Simulation summary

1. Co2O6SbTa (space group R3, #146): r2SCAN+U+rVV10 formation energy from the elements -1.86 eV/atom
2. (20-1)-oriented O5Ta2 surface (space group C2/m, #12): r2SCAN meta-GGA (remark: on (20−1), next to O and Ta) activation barrier Ea for dissociative adsorption of H2(g) calculated with the r2SCAN functional 0.83 eV, r²SCAN co-adsorption energy of adjacent H2 fragments -0.17 eV, transition-state energy ETS for dissociative adsorption of H2 (r²SCAN) 0.83 eV
3. NiPdY3 (space group R-3, #148), H_i center: r2SCAN meta-GGA binding energy for single-H insertion 1.05 eV, relaxation volume of one H interstitial 0.2 Å³, difference in total cell magnetic moment (with minus without one interstitial H atom) 0.07 Bohr magnetons
4. Co2K3N4Ta (space group P-1, #2): r2SCAN meta-GGA shear modulus 17 GPa, Young modulus 45 GPa
5. C11b Al2Fe: r2SCAN meta-GGA maximum atomic magnetic moment μ_max 0.91 Bohr magnetons, magnetisation μ0M 0.00 T, absolute spin polarisation at the Fermi level 0.00 %, magnetic energy difference ΔE = E_other − EFM (lowest-energy other order) -18 meV per magnetic atom
6. (001)-oriented B2CoNi surface (space group Amm2, #38): r2SCAN meta-GGA surface energy 2.30 J/m^2
7. CuNbO3 (space group R3c, #161): r2SCAN+U (remark: with most of the surface rearranged) flatness of the crystal's equilibrium form 1
8. Mg2O4Si (space group Pmma, #51): r2SCAN meta-GGA self-trapping energy EST of a hole 0.75 eV, separation between the STH level and the top of the valence band 1.81 eV
9. (001)-oriented AlN4NaZr2 surface (space group Cmcm, #63): r2SCAN+rVV10 (remark: may be polar) surface energy 1.78 J/m^2
10. CsCu2KSTe (space group Pmmn, #59): r2SCAN meta-GGA volume per atom 34.2 A^3/atom
11. BeORu3 (space group P3m1, #156), without spin polarization: r2SCAN meta-GGA volume per atom 10.9 A^3/atom
12. (1-22)-oriented F2Mg3N2O2Se6Y6 surface (space group P-1, #2): r2SCAN meta-GGA r²SCAN adsorption energy E_ads of molecularly adsorbed H2 -0.17 eV